[PET-MAD-S 1.6 (machine-learned potential)] carborundum in No. 194: energy per atom referenced to the P63mc structure = 886.3 meV atom⁻¹
[PBEsol] ZnS in P63/mmc: energy per atom referenced to the P63mc structure = 293.7 meV atom⁻¹